Simulation summary

HSE06@PBE predicts that a freestanding sheet of AsSbSe2Te [R3m, #160] (thickness of 3 layers) (remark: doubtful) has an electron affinity of 4.71 eV.
DFT (PBEsol) gives a freestanding sheet of GST-124 (remark: doubtful) an electron affinity of 4.20 eV.